formula & space group & system & theory & theoretical ε(lowest unoccupied) − ε(highest occupied) [eV] & max. atomic spin moment m$_s$ [μ_B] \\
\hline
In4Ga2AlP7 & R3m & neutral P vacancy (site 3 of 7), 42-atom cell & HSE & 0.000 & 0.102 \\